DFT results

HSE gives orthorhombic TiZrHf2O8 in Cmm2, #35 a calculated smallest direct gap of 4.145 eV.
GGA-PBEsol gives cubic Bi2Rb in Fd-3m, #227 (in the unit cell of KBi2) a mean distance to the nearest neighbour of 3.534 Å and a mean distance from the Rb site to its 16 nearest neighbours of 3.962 Å.